Simulation summary

alpha-cristobalite SiO2 (101) surface, single silanol coverage 4.9 /nm², reaction Fe(CO)5 → Fe(CO)4* + CO (neutral ligand's displacement), cell cross-section 1.63 nm² parallel to the surface / r²SCAN+rVV10 / zero-point correction to the activation barrier (from the adsorbed state): -0.08 eV / zero-point correction to the transition-state energy (relative to the separated reactants): -0.06 eV / zero-point correction to the adsorption energy before reaction: 0.02 eV / zero-point correction to the reaction energy (from the separated reactants to the separated products): -0.06 eV